DFT results

At the rev-vdW-DF2 level, the band of the Si-O stretch of OH bonded to Si (one mode per cell) at the reacting site after the step O-H* + HfCl4 → O-HfCl3* + HCl on α-cristobalite SiO2(101) surface with 2.4 trimethylsiloxy and 2.4 OH groups per nm² (slab model with a cell area of 1.6 nm²) (remark: one of several forms of this termination; the product may have lower forms) shows an average length of the bonds undergoing the stretching vibration of 1.632 Å.